Computed values

With LDA, we obtain for Zr2ZnAl [Amm2] a density of states within about 0.2 eV of the Fermi energy of 1.200 states/eV per atom and an avg. Fermi velocity vF of 2.848 10⁵ m/s.
Calculations on the (010) surface plane of FeCoPt2 [No. 8] (film 5.4 angstroms in thickness) with HSE yield a density of states within about 0.2 eV of the Fermi energy of 0.363 states/eV per atom, a spin polarisation of the electronic states near the Fermi level of -12.95 % and a largest atomic spin magnetic moment of 3.529 μB.
With r²SCAN+rVV10, we obtain for the (110) surface of NiCu3 [P4/mmm] (5.3 Å film) a workfunction of 4.85 eV.
Calculations on Zr_Hf in MgHf2Ga9 [No. 123] (1-in-8 replacement) with GGA-PBEsol yield a ΔE_sub of -0.43 eV.
With r²SCAN, we obtain for TlAuI6 [No. 12] an average volume per atom of 42.5 Å³ per atom.
Calculations on Sc_Ca in Ba2SrCa [No. 216] (1-in-8 replacement) with HSE yield a density of states within about 0.4 eV of the Fermi energy of 1.205 states/eV per atom.
With EV93, we obtain for the (010) surface plane of MgPt2Si2 [No. 12] (film 10.3 angstroms in thickness) a calculated band gap of 0.00 eV.
With HSE, we obtain for the (001) surface plane of perovskite LuGaO3 [No. 62] (film 10.3 angstroms in thickness) a nearest-neighbor distance averaged over all atoms of 2.001 Å, a film thickness measured between the outermost atomic centers of 9.437 Å and a shortest interatomic distance of 1.901 Å.
Calculations on the (001) surface plane of Ti3SiC [No. 62] (film 17.6 angstroms in thickness) with r²SCAN+D3(BJ)-ATM yield a γ_surf of 2.77 J m⁻².
With r²SCAN+rVV10, we obtain for a sheet of VNICl3 [P-1] (1 layer) an ionization energy of 6.84 eV.
Calculations on the (100) surface plane of U3O8 [No. 65] (film 6.9 angstroms in thickness) with GGA-PBEsol yield a nearest-neighbor distance averaged over all atoms of 2.098 Å, a film thickness measured between the outermost atomic centers of 5.794 Å and a shortest interatomic distance of 2.062 Å.
With HSE12s, we obtain for V_O^{×} (site 1 of 3) in melilite-type Sr2MnSi2O7 (48-atom supercell) a calculated width of the largest electronic gap close to EF of 4.566 eV, a calculated electronic gap between occupied and empty levels of 4.566 eV, a net μ_spin per cell of 20 μB and a largest atomic spin magnetic moment of 4.322 μB.
Calculations on the (001) surface plane of Nb2B3 [No. 63] (film 6.2 angstroms in thickness) with r²SCAN+SOC yield a density of states within about 0.2 eV of the Fermi energy of 0.347 states/eV per atom.
With r²SCAN, we obtain for the (11-20) surface plane of LaCu2P2 [No. 164] (film 7.9 angstroms in thickness) a γ_surf of 0.88 J m⁻².
With HSE, we obtain for ZrCu2Si2 [No. 69] a density of states within about 0.4 eV of the Fermi energy of 0.177 states/eV per atom.
With vdW-DF2, we obtain for Au_Ge in pyrite-type GeN2 (1-in-8 replacement) (remark: doubtful: it includes the strain energy of another functional's geometry) a ΔE_sub of 3.33 eV.
With MACE-MPA-0+D3(BJ) (machine-learned potential), we obtain for ScSb5Se3Te6 [No. 8] a G_VRH of 17.74 GPa, an E_VRH of 44.70 GPa and a Poisson's ratio (Hill) of 0.260.
Calculations on Sn_Ta (next to 5 Si, 2 Ta and 8 V) in Ta3NbV6Si6 [No. 38] (1-in-6 replacement) with r²SCAN yield a cell length a of 4.906 Å, a b lattice parameter of 12.84 Å, a c lattice constant of 7.215 Å, an average distance from the dopant site to its 15 nearest neighbors of 2.972 Å and a per-atom volume change ΔV/V0 of 1.304 %.
Calculations on the (11-20) surface plane of TaMo2C [No. 194] (film 6.0 angstroms in thickness) with r²SCAN yield a γ_surf of 2.87 J m⁻².
Calculations on the (10-10) surface plane of InBiO2 [No. 194] (film 11.6 angstroms in thickness) with HSE (remark: doubtful: the k-mesh, or the interpolation on it, may be too coarse) yield a workfunction of 3.76 eV.
Calculations on Mn21Au2C6 [No. 8] (middle one of the dopant pairs) with MACE-MPA-0 (machine-learned potential) yield a pair association energy (negative favors association) of -0.222 eV.
Calculations on V_La^{×} (next to 4 As, 4 Ge and 8 Pd) in La2Pd4Ge3As [No. 99] (supercell size: 30 atoms, reference: pure elements) with GGA-PBEsol yield an energy of formation of 4.62 eV.
With HISS, we obtain for the (100) surface plane of Pb5Se2Te3 [No. 71] (film 6.7 angstroms in thickness) (remark: doubtful: the cells may differ in a second way, such as a distortion that only some of them made, so their differences needn't come from the stated change) a calculated band gap of 0.89 eV.
Calculations on a slab model of the (0001) surface of Mg4PdZn2 (approximately 7 Å thick, indexed in the ordered unit cell, with Li on the outermost Mg sites) with r²SCAN yield a workfunction of 3.09 eV.
With GW (G0W0 from PBEsol), we obtain for MgPbSSe [P-6m2] a calculated band gap of 1.06 eV.
With r²SCAN, we obtain for Sn2Te5 [C2/m] a calculated direct band gap of 0.703 eV.
With HSEsol+SOC, we obtain for Bi_Se in a sheet of NbWS3Se (1-in-6 replacement) (remark: doubtful) a workfunction of 6.04 eV.
Calculations on Co_Fe in Sc3FeSi3 [No. 12] (1-in-6 replacement) with HSE (remark: doubtful: it includes the strain energy of another functional's geometry) yield a ΔE_sub of -1.18 eV.
With GGA-PBEsol, we obtain for Hf3VN [No. 63] an E_form of -0.69 eV per atom.
With MACE-MPA-0 (machine-learned potential), we obtain for Pb_Li in Cs2LiTlCl6 [No. 225] (1-in-4 replacement) a ΔE_sub of 1.00 eV.
With r²SCAN, we obtain for the (100) surface plane of orthorhombic perovskite NaCoF3 (film 11.2 angstroms in thickness) (remark: not the ground state) an ionization energy of 5.44 eV.
Calculations on the (110) surface plane of MgZnS2 [No. 122] (film 5.9 angstroms in thickness) with HSE yield an ionization energy of 6.78 eV.